PBEsol gives Mo5 N7 W2 in P-6m2 ((0001) biaxial strain, ε = +2%) an atomic volume of 10.3 A^3/atom.

PBE+D3(BJ) gives ordered W0.5Mo0.5SSe in Pm an atomic volume of 18.4 A^3/atom.

optB88-vdW gives rock-salt niobium(IV) carbide in Fm-3m a bulk elastic modulus of 295 GPa. In the lab, NbC (Fm-3m) shows a bulk modulus of 296 GPa.

PBE predicts that Hf1 O8 Si1 Zr2 in I-4 (external pressure of 5 GPa) has a directional harmonic mean hole mass ⟨1/mh*⟩⁻¹ of 2.121 m0.